When KMnCrSe2 in P4_2/mmc, no. 131 is calculated with r²SCAN, the mass density is 4.24 g cm⁻³, the signed distance to the hull of all other phases (positive above) is 32 meV atom⁻¹ and the atomization energy per atom is 3.51 eV atom⁻¹.

When LiBaAl2Si2 in P-3m1 is calculated with r²SCAN, the mass density is 3.30 g cm⁻³, the atomization energy per atom is 3.70 eV atom⁻¹ and the D(E_F) is 0.24 per eV per atom.

We ran r2SCAN+rVV10 on CsRbO in R-3m, no. 166 and found that its mass density is 4.47 g cm⁻³, its signed distance to the hull of all other phases (positive above) is 16 meV atom⁻¹ and its atomization energy per atom is 2.62 eV atom⁻¹.

When BaCrAs2 in Imm2, no. 44 is calculated with GGA-PBE, the mass density is 5.73 g cm⁻³, the signed distance to the hull of all other phases (positive above) is 58 meV atom⁻¹, the atomization energy per atom is 3.58 eV atom⁻¹ and the D(E_F) is 0.67 per eV per atom.

We ran r²SCAN on LiLa2TaO6 in I4/m, no. 87 and found that its mass density is 7.43 g cm⁻³, its signed distance to the hull of all other phases (positive above) is 35 meV atom⁻¹ and its atomization energy per atom is 6.81 eV atom⁻¹.

We ran r2SCAN+U on Mn4VO5 in Immm, no. 71 and found that its mass density is 5.39 g cm⁻³ and its signed distance to the hull of all other phases (positive above) is 32 meV atom⁻¹.

When SrCo2Ge2 in I4/mmm, no. 139 is calculated with r²SCAN, the mass density is 6.50 g cm⁻³, the signed distance to the hull of all other phases (positive above) is -19 meV atom⁻¹, the atomization energy per atom is 4.16 eV atom⁻¹ and the D(E_F) is 0.29 per eV per atom.

We ran r²SCAN on L12 Co3Pt and found that its mass density is 12.65 g cm⁻³, its atomization energy per atom is 5.05 eV atom⁻¹ and its D(E_F) is 0.614 per eV per atom.